First-principles data

At the LDA level, the point defect Si$_\text{i}^{0}$ in ordered Sn$_{0.5}$Si$_{0.5}$C [P6$_3$mc] (32-atom supercell, referenced to the pure elements) (remark: doubtful: it includes the strain energy of another functional's geometry) shows a formation enthalpy of 5.81 eV.